| crystal | symmetry | functional | remark | result |
|---|---|---|---|---|
| rhombohedral AlBa₂Ir | R3m, No. 160 | r²SCAN+rVV10 | - | exfoliation energy normalised by in-plane area 35.2 meV/Å²; layer exfoliation energy (ΔE_exf) 143 meV atom⁻¹; work function W of the 2D sheet 2.46 eV; layer thickness between outermost atomic planes 4.34 Å; layer strain upon isolation from the bulk 1.1 % |
| monoclinic CsH₄I₃ | C2/m, No. 12 | r²SCAN+rVV10 | - | exfoliation energy normalised by in-plane area 8.5 meV/Å²; layer exfoliation energy (ΔE_exf) 33 meV atom⁻¹; monolayer ionization potential 6.59 eV; χ (monolayer) 4.22 eV |
| BeBrF | P21/c | r²SCAN+rVV10 | - | exfoliation energy normalised by in-plane area 8.6 meV/Å²; layer exfoliation energy (ΔE_exf) 24 meV atom⁻¹; rigid-layer exfoliation energy 10.6 meV/Å²; monolayer ionization potential 7.98 eV |
| PdVSe4 | Cm | r²SCAN+rVV10 | - | exfoliation energy normalised by in-plane area 22.8 meV/Å²; layer exfoliation energy (ΔE_exf) 81 meV atom⁻¹; interlayer binding energy for an energetically more favourable stacking 23.2 meV/Å²; vacuum level difference between the two sides of the monolayer 0.08 eV |
| monoclinic As₂Te₆Ti | C2/m, No. 12 | r²SCAN+rVV10 | - | exfoliation energy normalised by in-plane area 23.1 meV/Å²; layer exfoliation energy (ΔE_exf) 104 meV atom⁻¹; monolayer density of states at the Fermi level 0.39 per eV per atom; work function W of the 2D sheet 5.15 eV; layer thickness between outermost atomic planes 3.49 Å |
| SnGe2Te2Se | Cmc21 | r²SCAN+rVV10 | - | exfoliation energy normalised by in-plane area 12.7 meV/Å²; layer exfoliation energy (ΔE_exf) 75 meV atom⁻¹; interlayer binding energy for an energetically more favourable stacking 22.9 meV/Å² |
| tetragonal BaF₄Sn | P4/nmm, No. 129 | r²SCAN+rVV10 | - | exfoliation energy normalised by in-plane area 19.9 meV/Å²; layer exfoliation energy (ΔE_exf) 31 meV atom⁻¹; monolayer ionization potential 5.95 eV |
| monoclinic CrS₄Ti | P2/m, No. 10 | r²SCAN+rVV10 | - | exfoliation energy normalised by in-plane area 19.6 meV/Å²; layer exfoliation energy (ΔE_exf) 63 meV atom⁻¹; interlayer binding energy for an energetically more favourable stacking 22.9 meV/Å²; monolayer density of states at the Fermi level 0.32 per eV per atom; work function W of the 2D sheet 6.43 eV |
| rhombohedral Ge₂Te₃ | R3̄m, No. 166 | r²SCAN+rVV10 | - | exfoliation energy normalised by in-plane area 22.3 meV/Å²; layer exfoliation energy (ΔE_exf) 61 meV atom⁻¹; interlayer binding energy for an energetically more favourable stacking 24.4 meV/Å²; monolayer density of states at the Fermi level 0.48 per eV per atom; work function W of the 2D sheet 4.97 eV |
| monoclinic Br₂MoO₂ | Cc, No. 9 | r²SCAN+rVV10 | - | exfoliation energy normalised by in-plane area 14.2 meV/Å²; layer exfoliation energy (ΔE_exf) 42 meV atom⁻¹; monolayer ionization potential 7.26 eV; χ (monolayer) 5.67 eV |
| PtTeSe4 | C2/m | r²SCAN+rVV10 | - | exfoliation energy normalised by in-plane area 21.4 meV/Å²; layer exfoliation energy (ΔE_exf) 89 meV atom⁻¹; monolayer ionization potential 5.23 eV |
| monoclinic AtH₂K | P2₁/m, No. 11 | r²SCAN+rVV10 | The exfoliation energy lies outside the usual range, so it may be wrong | exfoliation energy normalised by in-plane area 3.1 meV/Å²; layer exfoliation energy (ΔE_exf) 10 meV atom⁻¹; rigid-layer exfoliation energy 4.0 meV/Å²; monolayer ionization potential 5.71 eV |